1. Cs₆HCl₂F₃ (space group C2/m): r2SCAN+rVV10 nearest neighbours (Cs–F) 2.97 Å, nearest neighbours (Cs–H) 3.24 Å, nearest neighbours (Cs–Cl) 3.35 Å
2. GdCeO₂Br₂ (space group P4mm): r2SCAN+rVV10 nearest neighbours (Gd–O) 2.28 Å, nearest neighbours (Ce–O) 2.34 Å, nearest neighbours (Ce–Br) 3.21 Å, nearest neighbours (Gd–Br) 3.22 Å
3. La3AgAu3 (space group Imm2): r2SCAN nearest neighbours (Ag–Au) 2.71 Å, nearest neighbours (Au–Au) 2.93 Å, nearest neighbours (La–Au) 3.07 Å
4. lanthanum antimonide La₇Sb (space group Fm3̄m): r2SCAN nearest neighbours (La–La) 3.61 Å, nearest neighbours (La–Sb) 3.61 Å
5. Hf2V3Co (space group R-3m): r2SCAN nearest neighbours (V–Co) 2.53 Å, nearest neighbours (Hf–V) 2.96 Å
6. sodium phosphide NaP₅ (space group Pnma): r2SCAN nearest neighbours (P–P) 2.16 Å, nearest neighbours (Na–P) 2.85 Å
7. Mn-V-Sn compound Mn₂VSn (space group Fm3̄m): r2SCAN nearest neighbours (Mn–Sn) 2.75 Å, nearest neighbours (Mn–V) 2.75 Å
8. Y-Au-In compound Y₂Au₆In (space group P3̄m1): r2SCAN nearest neighbours (Au–In) 2.71 Å, nearest neighbours (Y–Au) 3.09 Å
9. ordered W₀.₀₆₂₅Mo₀.₉₃₇₅ (space group Cmmm): r2SCAN nearest neighbours (Mo–Mo) 2.73 Å, nearest neighbours (W–Mo) 2.73 Å
10. C₁₂H₁₂FN₅O₃ (space group P1̄): r2SCAN+rVV10 nearest neighbours (H–O) 0.97 Å, nearest neighbours (H–N) 1.02 Å, nearest neighbours (C–H) 1.08 Å, nearest neighbours (C–O) 1.26 Å, nearest neighbours (C–N) 1.31 Å, nearest neighbours (C–F) 1.35 Å
11. C15H18O5S2 (space group Cc): r2SCAN+rVV10 nearest neighbours (C–H) 1.08 Å, nearest neighbours (C–O) 1.21 Å, nearest neighbours (C–C) 1.34 Å, nearest neighbours (O–S) 1.44 Å
12. La4O4BrCl3 (space group P4mm): r2SCAN nearest neighbours (La–O) 2.38 Å, nearest neighbours (La–Cl) 3.15 Å, nearest neighbours (La–Br) 3.29 Å